Computed values

[ωB97M-V//ωB97X-D3(BJ)] gaseous SnI4, name: tin tetraiodide: I 5p weight in the excess-electron MO of the relaxed anion = 63 %, Sn 5s weight in the excess-electron MO of the relaxed anion = 33 %, rms radius of the anion orbital holding the extra electron after geometry relaxation = 3.0 Å
[ωB97M-V//ωB97X-D3(BJ)] gaseous CrI3, name: chromium triiodide: I 5p weight in the excess-electron MO of the relaxed anion = 50 %, Cr 3d weight in the excess-electron MO of the relaxed anion = 47 %, rms radius of the anion orbital holding the extra electron after geometry relaxation = 2.1 Å
[ωB97M-V//ωB97X-D3(BJ)] gaseous GeCl3I, name: trichloroiodogermane: I 5p weight in the excess-electron MO of the relaxed anion = 33 %, Ge 4s weight in the excess-electron MO of the relaxed anion = 29 %, Cl 3p weight in the excess-electron MO of the relaxed anion = 28 %, Ge 4p weight in the excess-electron MO of the relaxed anion = 7 %, rms radius of the anion orbital holding the extra electron after geometry relaxation = 2.5 Å
[ωB97M-V//ωB97X-D3(BJ)] gaseous CFClI, name: chlorofluoroiodomethyl radical: I 5p weight in the excess-electron MO of the relaxed anion = 34 %, C 2p weight in the excess-electron MO of the relaxed anion = 28 %, C 2s weight in the excess-electron MO of the relaxed anion = 18 %, Cl 3p weight in the excess-electron MO of the relaxed anion = 11 %, F 2p weight in the excess-electron MO of the relaxed anion = 6 %, rms radius of the anion orbital holding the extra electron after geometry relaxation = 2.0 Å